Simulation summary

DFT-LDA run on AgSSb(100) (Pnma), slab thickness = 6.2 Å finished: electron affinity χ = 4.5 eV